Crystal, Case, Functional, Remark, Mean Born effective charge of K along a [e], Mean Born effective charge of K along b [e], Mean Born effective charge of K along c [e], Mean Born effective charge of Nb along a [e], Mean Born effective charge of Nb along b [e], Mean Born effective charge of Nb along c [e]
KNbO₃ in its perovskite form, "(111) film, ε_biax = 0%, Cm, pseudocubic axes ordered a ≤ b ≤ c", PBEsol on r2SCAN+rVV10 geometries, not checked against measurements; functionals give different space groups, 1.16, 1.17, 1.17, 8.13, 7.92, 7.92